Computed values

* RuCa4N4 in No. 2: DFT (r2SCAN) formation energy -0.78 eV/atom
* SnZn2SiO6 in No. 146: DFT-LDA (remark: doubtful: it includes the strain energy of another functional's geometry) formation energy -2.19 eV/atom
* WCs2O4 in No. 121: DFT (r2SCAN) mean electron effective mass 0.63 m_e
* chalcopyrite SnCdP2 in No. 122: B1WC theoretical smallest direct gap 1.135 eV; vs lab value: band gap 1.17 eV (chalcopyrite, direct, lowest interband transition A)
* GaNi2Pt in No. 123: HISS (remark: doubtful: it relaxed to a cell whose proportions differ from the given one's by over 8%) theoretical band gap 0.00 eV
* TiAg2BaF8 in No. 10, +1.5% biaxial strain in the (100) plane, other dimensions held: DFT-LDA theoretical smallest direct gap 2.025 eV
* SnS2 in No. 33: PET-MAD-S 1.6 (machine-learned potential) formation energy -0.43 eV/atom; vs lab value: SnS2 (berndtite, P-3m1): formation enthalpy -40 kcal/mol
* Ag2LaPtGa in I4mm: DFT (r2SCAN) formation energy -0.60 eV/atom
* SrRh2As2 in I4/mmm: DFT (r2SCAN) resistivity times mean free path, ρλ (along c) 15.99 10⁻¹⁶ Ω m²
* GaSnAgF6 in No. 149, -3% biaxial strain in the (11-20) plane: DFT (PBEsol) lowest optical phonon at the zone centre (negative if imaginary) -35.06 cm⁻¹, mean electronic relative permittivity 3.186, long-wavelength refractive index (mean over directions) 1.785
* MgGePAs in No. 24: DFT (PBEsol) transverse speed of sound in a polycrystal 2.748 km/s, elastic Debye temperature 320.7 K
* PbSr4S5 in No. 139: hybrid DFT (HSE06) theoretical band gap 2.02 eV